Calculated properties

When AgTaO₃ (No. 148) is calculated with r²SCAN, the crystallographic density D_x is 8.23 g/cm3, the energy relative to the most stable decomposition products is 23 meV/atom and the cohesive energy of the solid is 6.08 eV atom⁻¹. As measured, AgTaO3 (perovskite type) has a density of 9.244 g/cm³ (X-ray cell volume).
We ran r2SCAN+rVV10 on CsY₃Hf₂Zr₂N₈ (No. 166) and found that its crystallographic density D_x is 7.79 g/cm3, its energy relative to the most stable decomposition products is 26 meV/atom, its cohesive energy of the solid is 6.71 eV atom⁻¹ and its electronic density of states at the Fermi level N(E_F) is 0.14 per eV per atom.
We ran r2SCAN+rVV10 on CaPr₂Sc₂O₇ (No. 36) and found that its crystallographic density D_x is 5.30 g/cm3.
When Sr7Nb2O12 (R32) is calculated with r²SCAN, the crystallographic density D_x is 5.05 g/cm3, the energy relative to the most stable decomposition products is 10 meV/atom and the cohesive energy of the solid is 5.94 eV atom⁻¹.
We ran r²SCAN on Cr₃Mo₂O₁₂ (No. 60) and found that its crystallographic density D_x is 3.44 g/cm3, its energy relative to the most stable decomposition products is 4 meV/atom and its cohesive energy of the solid is 5.41 eV atom⁻¹.
We ran r²SCAN on Sc₆WN₈ (No. 166) and found that its crystallographic density D_x is 5.10 g/cm3, its energy relative to the most stable decomposition products is 66 meV/atom and its cohesive energy of the solid is 6.46 eV atom⁻¹.
We ran GGA-PBEsol on Ti₂Rh₃GeSb₃ (No. 156) and found that its crystallographic density D_x is 8.24 g/cm3 and its electronic density of states at the Fermi level N(E_F) is 0.36 per eV per atom.
When LiAl₇As₆S₂ (No. 115) is calculated with r2SCAN+rVV10, the crystallographic density D_x is 3.36 g/cm3, the energy relative to the most stable decomposition products is 23 meV/atom and the cohesive energy of the solid is 4.07 eV atom⁻¹.
When Np2Te3 (R-3m) is calculated with r2SCAN+rVV10, the crystallographic density D_x is 7.73 g/cm3, the energy relative to the most stable decomposition products is 135 meV/atom and the cohesive energy of the solid is 4.72 eV atom⁻¹.
When Ca₅V₃O₁₃ (No. 2) is calculated with r2SCAN+U, the crystallographic density D_x is 3.32 g/cm3 and the energy relative to the most stable decomposition products is -12 meV/atom.
We ran r2SCAN+rVV10 on ReSeS (No. 216) and found that its crystallographic density D_x is 8.80 g/cm3, its energy relative to the most stable decomposition products is -6 meV/atom and its cohesive energy of the solid is 5.17 eV atom⁻¹.
We ran r²SCAN on HgPt4Te3 (P63/mmc) and found that its crystallographic density D_x is 11.68 g/cm3, its cohesive energy of the solid is 4.00 eV atom⁻¹ and its electronic density of states at the Fermi level N(E_F) is 0.28 per eV per atom.
When KAg₂SbO₄ (No. 91) is calculated with r²SCAN, the crystallographic density D_x is 6.17 g/cm3, the energy relative to the most stable decomposition products is 46 meV/atom and the cohesive energy of the solid is 3.69 eV atom⁻¹.
When La₂Pd₃Ga₇ (No. 187) is calculated with r²SCAN, the crystallographic density D_x is 8.09 g/cm3, the energy relative to the most stable decomposition products is 87 meV/atom, the cohesive energy of the solid is 4.04 eV atom⁻¹ and the electronic density of states at the Fermi level N(E_F) is 0.29 per eV per atom.
We ran r²SCAN on TaNb₂O₆ (No. 14) and found that its crystallographic density D_x is 7.23 g/cm3, its energy relative to the most stable decomposition products is 32 meV/atom and its cohesive energy of the solid is 7.03 eV atom⁻¹.
We ran r²SCAN on Ag₂S (No. 227) and found that its crystallographic density D_x is 6.80 g/cm3, its energy relative to the most stable decomposition products is 130 meV/atom, its cohesive energy of the solid is 2.89 eV atom⁻¹ and its electronic density of states at the Fermi level N(E_F) is 0.03 per eV per atom. In experiments on Ag2S (P21/c), the cohesive energy is 3.03 eV per atom (heats of formation). In experiments on Ag2S (acanthite, P21/c), the density is 7.22 g/cm³.